Simulation summary

Within optB86b-vdW, rock salt indium nitride(110) (space group No. 225) (8.2 Å thick) is found to have a WF of 4.7 eV. C54 titanium digermanide(001) (space group No. 70) (10.9 Å thick) was studied in PBEsol, where its WF equals 4.1 eV. Within RPBE, Ta2NbSi6(001) (space group No. 21) (19.7 Å thick) is found to have a WF of 3.9 eV. A (11-20) slab of palladium(II) selenide (PdSe) (space group No. 194) (3.8 Å thick) was studied in PBE, where its WF equals 4.7 eV. Within r2SCAN, C49 hafnium digermanide(001) (3.7 Å thick) is found to have a WF of 4.4 eV. YAg2(100) (space group No. 139) (9.1 Å thick) was studied in PBE, where its WF equals 3.5 eV. Within PBEsol, ZrPtSi2(010) (space group No. 26) (20.8 Å thick) is found to have a WF of 3.1 eV. Within PBEsol, PtPdGeSi(001) (space group No. 11) (12.2 Å thick) is found to have a WF of 4.6 eV. Within LDA, the (100) surface of PtCuAl4 (space group I422) (6.0 Å film) is found to have a WF of 4.5 eV. Substitutional N (NC) in a sheet of carbon (C) (3.12% N substitution) was studied in HSEsol, where its WF equals 3.6 eV. Within WC, a (100) slab of indium (In) (space group No. 139) (6.7 Å thick) is found to have a WF of 4.1 eV. As measured, In (I4/mmm) has a work function of 4.16 eV. Within r2SCAN, a (311) slab of gold (Au) (about 9 Å thick, with platinum in place of the outermost gold) is found to have a WF of 5.4 eV. Within PBE, CoNiGe2(010) (space group No. 26) (17.8 Å thick) is found to have a WF of 4.4 eV. WMo2Si6(001) (space group No. 71) (19.2 Å thick) was studied in PBEsol, where its WF equals 4.9 eV. A Hg-on-Ga substitution (HgGa) in a sheet of gallium selenide (GaSe) (doped with 25% mercury, biaxially strained in-plane by -1%) was studied in r2SCAN+SOC (remark: doubtful), where its WF equals 6.1 eV. Within PBEsol, NbSiC2(11-20) (space group No. 156) (8.0 Å thick) is found to have a WF of 4.1 eV. epsilon-iron monosilicide(001) (space group No. 198) (8.8 Å thick) was studied in PBEsol, where its WF equals 4.6 eV. A 2D sheet of HfSeTe was studied in PBE, where its WF equals 4.7 eV. A (001) slab of Cu3Al2 (~10 Å slab cut parallel to the {103} planes of the tetragonal parent structure) was studied in LDA, where its WF equals 4.7 eV. Within HSE06, a (001) slab of strontium (Sr) (space group No. 225) (18.0 Å thick) is found to have a WF of 2.6 eV. As measured, Sr (Fm-3m) has a work function of 2.7 eV (photoelectric, photocathode table). Within PBEsol, the (11-20) surface of WP (space group P-6m2) (9.6 Å film) is found to have a WF of 4.8 eV. Within r2SCAN, TaWN2(11-20) (space group No. 156) (9.1 Å thick) is found to have a WF of 4.1 eV. Within r2SCAN, SnSeTe(11-20) (space group No. 156) (10.3 Å thick) is found to have a WF of 4.9 eV. Within LDA, WC-type niobium nitride(11-20) (7.3 Å thick) is found to have a WF of 4.3 eV. Experiment gives NbN (phase not stated) a work function of 3.92 eV. The (010) surface of Pd2SiGe (space group Pmc21) (12.3 Å film) was studied in PBEsol, where its WF equals 4.4 eV. Within PBE, the (001) surface of Pt (space group Fm-3m) (7.9 Å film) is found to have a WF of 5.6 eV. Experimentally, Pt (Fm-3m) has a work function of 5.3 eV (electrode metal). Within PBE, Ta2VC3(010) (space group No. 15) (9.3 Å thick) is found to have a WF of 4.2 eV. Within r2SCAN, the (100) surface of NiAl5 (space group C2/m) (6.7 Å film) is found to have a WF of 4.2 eV. Within PBEsol, a (101) slab of cobalt distannide (CoSn2) (space group No. 140) (4.1 Å thick) is found to have a WF of 4.5 eV. B2 CoFe(110) (space group No. 221) (10.0 Å thick) was studied in PBE, where its WF equals 4.8 eV. Within LDA, an I-on-Se substitution (ISe) (site 1 of 3) in a sheet of antimony selenide (Sb2Se3) (16.7% I substitution) (remark: doubtful) is found to have a WF of 4.5 eV. Within PBE, LaRhSi3(100) (space group No. 107) (4.2 Å thick) is found to have a WF of 4.1 eV.